Calculated properties

[r2SCAN with spin–orbit coupling] CaCuN (P42/mmc), holes (remark: The undoped crystal's own electrons and holes change the coefficient by 10 μV/K or more up to 10¹⁹ per cm³ at 600 K and up to 10²⁰ at 900 K, and the second set's often at heavier doping and lower temperature too. Those values, of which some even have their sign reversed, hang on the gap, and on giving electrons and holes the same relaxation time. r2SCAN usually makes a gap too narrow. HSE06 gives these bands a gap of 1.36 eV): thermoelectric power at 900 K and a carrier density of 1e+18 cm⁻³ = -179 μV/K, thermoelectric power at 900 K and a carrier density of 1e+19 cm⁻³ = -125 μV/K, thermoelectric power at 900 K and a carrier density of 1e+20 cm⁻³ = 311 μV/K, thermoelectric power at 900 K and a carrier density of 1e+21 cm⁻³ = 266 μV/K
[r2SCAN and r2SCAN+rVV10] Ca₅SrTe₆ (C2/m, #12): low-frequency dielectric constant = 11.1